At the GW (G0W0 from r²SCAN) level, anti-Ruddlesden–Popper Bi2Ca4O (start: r²SCAN) shows a theoretical band gap Eg of 2.0 eV.